Computed values

With LC-ωPBE-D3(BJ)/SMD//B3LYP-D4 with no outer waters, we obtain for the aqueous conversion of [Bi(C6H5N3)(OH)(H2O)6]²⁺ (distorted dodecahedral, singlet, ligand bound by 1 ring N, protonated at ring N) to [Bi(C6H5N3)(OH)(H2O)4]²⁺ (pentagonal pyramidal, singlet, ligand bound by 1 ring N, protonated at ring N) (balanced by liquid water; ligand, in any protonation state: benzotriazole) (remark: not checked against measurements) a standard Gibbs free energy change at 25 °C of -27.8 kJ mol⁻¹.
With LC-ωPBE-D3(BJ)/SMD//B3LYP-D4 with no outer waters, we obtain for the aqueous conversion of [Fe(C2H5NO2)(OH)(H2O)4]²⁺ (octahedral, sextet, ligand bound by 1 carboxyl O, protonated at amine N) to [Fe(C2H4NO2)(H2O)4]²⁺ (octahedral, sextet, ligand bound by 1 amine N and 1 carboxyl O) (balanced by liquid water; ligand, in any protonation state: glycinate) (remark: not checked against measurements) a standard Gibbs free energy change at 25 °C of 7.9 kJ mol⁻¹.
With r2SCAN-D4/SMD//B3LYP-D4 with no outer waters, we obtain for the aqueous conversion of [Zn(NH2OH)2(H2O)4]²⁺ (octahedral, singlet, ligand bound by 1 O on N and 1 amine N, protonated at O on N and amine N) to [Zn(NH2OH)2(H2O)4]²⁺ (octahedral, singlet, ligand bound by 1 O on NH and 1 amine N, protonated at O on N and coordinated O on N) (ligand, in any protonation state: hydroxylamine) (remark: not checked against measurements; a structure keeps a stray imaginary mode) a standard Gibbs free energy change at 25 °C of 24.7 kJ mol⁻¹.
With PBE0-D3(BJ)/SMD//B3LYP-D4 with no outer waters, we obtain for the aqueous conversion of [Cu(N2H4)(H2O)5]²⁺ (octahedral, doublet, ligand bound by 1 amine N) to [Cu(N2H4)(H2O)4]²⁺ (square pyramidal, doublet, ligand bound by 1 amine N) (balanced by liquid water; ligand, in any protonation state: hydrazine) (remark: not checked against measurements) a standard Gibbs free energy change at 25 °C of 0.3 kJ mol⁻¹.
Calculations on the aqueous conversion of [Bi(H3SiO4)(H2O)7]²⁺ (dodecahedral, singlet, ligand bound by 1 O, protonated at O ×3) to [Bi(H3SiO4)(H2O)5]²⁺ (pentagonal pyramidal, singlet, ligand bound by 1 O, protonated at O ×3) (balanced by liquid water; ligand, in any protonation state: silicate) with LC-ωPBE-D3(BJ)/SMD//B3LYP-D4 with no outer waters (remark: not checked against measurements) yield a standard Gibbs free energy change at 25 °C of -12.5 kJ mol⁻¹.
With r2SCAN-D4/SMD//B3LYP-D4 with no outer waters, we obtain for the aqueous conversion of [Mo(OH)3(H2O)3]⁺ (distorted octahedral, triplet) to [MoO(OH)(H2O)4]⁺ (octahedral, singlet) (balanced with H2O(l)) (remark: not checked against measurements) a standard Gibbs free energy change at 25 °C of 37.3 kJ mol⁻¹.
Calculations on the aqueous conversion of [Ca(H2PO4)(H2O)7]⁺ (dodecahedral, singlet, ligand bound by 1 phosphoryl O, protonated at phosphoryl O ×2) to [Ca(H2PO4)(H2O)6]⁺ (capped trigonal prismatic, singlet, ligand bound by 1 phosphoryl O, protonated at phosphoryl O ×2) (balanced by liquid water; ligand, in any protonation state: phosphate) with ωB97M-V/SMD//B3LYP-D4 with no outer waters (remark: not checked against measurements) yield a standard Gibbs free energy change at 25 °C of -6.2 kJ mol⁻¹.
With PBE0-D3(BJ)/SMD//B3LYP-D4 with no outer waters, we obtain for the aqueous conversion of [In(C6H5N3)(H2O)5]³⁺ (octahedral, singlet, ligand bound by 1 ring N, protonated at ring N) to [In(C6H5N3)(H2O)7]³⁺ (square antiprismatic, singlet, ligand bound by 1 ring N, protonated at ring N) (balanced by liquid water; ligand, in any protonation state: benzotriazole) (remark: not checked against measurements) a standard Gibbs free energy change at 25 °C of 44.6 kJ mol⁻¹.
With PBE0-D3(BJ)/SMD//B3LYP-D4 with no outer waters, we obtain for the aqueous conversion of [WO(C2H2O3)(OH)2(H2O)] (distorted octahedral, singlet, ligand bound by 1 alcohol O and 1 carboxyl O) to [WO2(C2H3O3)(OH)(H2O)] (octahedral, singlet, ligand bound by 1 alcohol OH and 1 carboxyl O, protonated at coordinated alcohol O) (balanced by liquid water; ligand, in any protonation state: glycolate) (remark: not checked against measurements) a standard Gibbs free energy change at 25 °C of 14.4 kJ mol⁻¹.
Calculations on the aqueous conversion of [CdF2(H2O)4] (distorted octahedral, singlet) to [CdF2(H2O)2] (tetrahedral, singlet) (balanced with H2O(l)) with r2SCAN-D4/SMD//B3LYP-D4 with no outer waters (remark: not checked against measurements) yield a standard Gibbs free energy change at 25 °C of 9.4 kJ mol⁻¹.
With LC-ωPBE-D3(BJ)/SMD//B3LYP-D4 with no outer waters, we obtain for the aqueous conversion of [Ta(NO3)(OH)4(H2O)] (distorted octahedral, singlet, ligand bound by 1 O) to [Ta(NO3)(OH)4] (octahedral, singlet, ligand bound by 2 O) (balanced by liquid water; ligand, in any protonation state: nitrate) (remark: not checked against measurements) a standard Gibbs free energy change at 25 °C of 7.5 kJ mol⁻¹.
With r2SCAN-D4/SMD//B3LYP-D4 with no outer waters, we obtain for the aqueous conversion of [Ni(HO2)(OH)(H2O)4] (octahedral, triplet, ligand bound by 1 O, protonated at O) to [Ni(HO2)(OH)(H2O)3] (square pyramidal, triplet, ligand bound by 1 O, protonated at O) (balanced by liquid water; ligand, in any protonation state: peroxide) (remark: not checked against measurements) a standard Gibbs free energy change at 25 °C of 18.7 kJ mol⁻¹.
Calculations on the aqueous conversion of [In(C2H3O2)2(H2O)4]⁺ (octahedral, singlet, ligand bound by 2 carboxyl O) to [In(C2H3O2)2(H2O)5]⁺ (pentagonal bipyramidal, singlet, ligand bound by 2 carboxyl O) (balanced by liquid water; ligand, in any protonation state: acetate) with PBE0-D3(BJ)/SMD//B3LYP-D4 with no outer waters (remark: not checked against measurements) yield a standard Gibbs free energy change at 25 °C of 26.6 kJ mol⁻¹.
Calculations on the aqueous conversion of [ZrF3(OH)2(H2O)]⁻ (octahedral, singlet) to [ZrF3(OH)2]⁻ (trigonal bipyramidal, singlet) (balanced by liquid water) with r2SCAN-D4/SMD//B3LYP-D4 with no outer waters (remark: not checked against measurements) yield a standard Gibbs free energy change at 25 °C of 11.5 kJ mol⁻¹.
Calculations on the aqueous conversion of [Sb(C6H4O2)(OH)(H2O)] (seesaw, singlet, ligand bound by 2 phenolic O) to [Sb(C6H4O2)(OH)(H2O)2] (square pyramidal, singlet, ligand bound by 2 phenolic O) (balanced by liquid water; ligand, in any protonation state: catecholate) with ωB97M-V/SMD//B3LYP-D4 with 12 explicit outer waters and a learned potential's vibrations (remark: not checked against measurements; unsure by about 10 kJ/mol) yield a standard Gibbs free energy change at 25 °C of 5.0 kJ mol⁻¹.
Calculations on the aqueous-phase transformation of octahedral [VOF3(OH)(H2O)]⁻ (S = 0) into trigonal bipyramidal [VOF3(OH)]⁻ (S = 0) (balanced with H2O(l)) with ωB97M-V/SMD//B3LYP-D4 with 12 explicit outer waters and a learned potential's vibrations (remark: not checked against measurements; unsure by about 10 kJ/mol) yield a standard Gibbs free energy change at 25 °C of 9.0 kJ mol⁻¹.
Calculations on the aqueous conversion of [TeCl(OH)3(H2O)2] (distorted octahedral, singlet) to [TeCl(OH)3] (seesaw, singlet) (balanced by liquid water) with ωB97M-V/SMD//B3LYP-D4 with no outer waters (remark: not checked against measurements) yield a standard Gibbs free energy change at 25 °C of -17.4 kJ mol⁻¹.
With PBE0-D3(BJ)/SMD//B3LYP-D4 with no outer waters, we obtain for the aqueous conversion of [Ru(OH)4(H2O)2]⁻ (octahedral, doublet) to [Ru(OH)4]⁻ (square planar, quartet) (balanced with H2O(l)) (remark: not checked against measurements) a standard Gibbs free energy change at 25 °C of -31.8 kJ mol⁻¹.
With r2SCAN-D4/SMD//B3LYP-D4 with no outer waters, we obtain for the aqueous conversion of C4H5O5⁻ (singlet, closed by a hydrogen bond from an acidic OH to another of its oxygens, protonated at alcohol O and carboxyl O) to C4H5O5⁻ (singlet, protonated at alcohol O and carboxyl O) (ligand, in any protonation state: L-malate) (remark: not checked against measurements) a standard Gibbs free energy change at 25 °C of 19.8 kJ mol⁻¹.
With PBE0-D3(BJ)/SMD//B3LYP-D4 with no outer waters, we obtain for the aqueous conversion of [Ti(C3H4O3)(OH)2(H2O)2] (distorted octahedral, singlet, ligand bound by 1 alcohol O and 1 carboxyl O) to [Ti(C3H5O3)(OH)3] (trigonal bipyramidal, singlet, ligand bound by 1 alcohol OH and 1 carboxyl O, protonated at coordinated alcohol O) (balanced by liquid water; ligand, in any protonation state: L-lactate) (remark: not checked against measurements) a standard Gibbs free energy change at 25 °C of 6.0 kJ mol⁻¹.
With LC-ωPBE-D3(BJ)/SMD//B3LYP-D4 with no outer waters, we obtain for the aqueous conversion of [Hf(NO3)(OH)3(H2O)3] (capped octahedral, singlet, ligand bound by 1 O) to [Hf(NO3)(OH)3(H2O)2] (octahedral, singlet, ligand bound by 1 O) (balanced by liquid water; ligand, in any protonation state: nitrate) (remark: not checked against measurements) a standard Gibbs free energy change at 25 °C of -26.4 kJ mol⁻¹.
Calculations on the aqueous conversion of [Y(SO4)(H2O)7]⁺ (square antiprismatic, singlet, ligand bound by 1 sulfuryl O) to [Y(SO4)(H2O)8]⁺ (tricapped trigonal prismatic, singlet, ligand bound by 1 sulfuryl O) (balanced by liquid water; ligand, in any protonation state: sulfate) with PBE0-D3(BJ)/SMD//B3LYP-D4 with no outer waters (remark: not checked against measurements) yield a standard Gibbs free energy change at 25 °C of 18.5 kJ mol⁻¹.
With PBE0-D3(BJ)/SMD//B3LYP-D4 with no outer waters, we obtain for the aqueous conversion of [Ce(HO2)(H2O)6]²⁺ (distorted square antiprismatic, doublet, ligand bound by 1 O and 1 OH, protonated at coordinated O) to [Ce(HO2)(H2O)7]²⁺ (capped square antiprismatic, doublet, ligand bound by 1 O and 1 OH, protonated at coordinated O) (balanced by liquid water; ligand, in any protonation state: peroxide) (remark: not checked against measurements) a standard Gibbs free energy change at 25 °C of 2.2 kJ mol⁻¹.
With ωB97M-V/SMD//B3LYP-D4 with no outer waters, we obtain for the aqueous conversion of [Sn(C2H4O2)(OH)(H2O)2]⁺ (distorted seesaw, singlet, ligand bound by 1 carboxyl O, protonated at carboxyl O) to [Sn(C2H3O2)(H2O)2]⁺ (pyramidal, with the ion at the apex, singlet, ligand bound by 2 carboxyl O) (balanced by liquid water; ligand, in any protonation state: acetate) (remark: not checked against measurements) a standard Gibbs free energy change at 25 °C of -12.5 kJ mol⁻¹.